First-principles data

Compound  System  Functional  Remark  Lower limit of log10 of the uptake rate on Ru(0001) over that on SiO2 (150 °C)  Lower limit of log10 of the uptake rate on Ru(0001) over that on SiO2 (250 °C)  Lower limit of log10 of the uptake rate on Ru(0001) over that on SiO2 (350 °C)  Upper limit of log10 of the uptake rate on Ru(0001) over that on SiO2 (150 °C)  Upper limit of log10 of the uptake rate on Ru(0001) over that on SiO2 (250 °C)  Upper limit of log10 of the uptake rate on Ru(0001) over that on SiO2 (350 °C)
clean Ru(0001) vs. amorphous SiO2 with 4.1 OH/nm²  initial uptake of (1-ethyl-1,4-cyclohexadiene)(ethylbenzene)ruthenium after the inhibitor butanal (100 Pa; a layer with a one-molecule gap in each cell wherever it stays), precursor at 10 Pa  transition-state theory on rev-vdW-DF2//r²SCAN+rVV10 (no better than guessing on published processes)  this method missed its lab check on sticking probabilities; first steps on ideal surfaces, not a film's selectivity; one patch of a glass that a learned potential made; the limits are for a further step that takes 1 s or no time; the reference surface relaxed to a lower form; the slab has a lower form; this approach missed its lab check on selectivity; uptake on Ru(0001) is rough; uptake on SiO2 is rough  -16.0  -12.7  -10.3  -9.9  -4.9  -3.1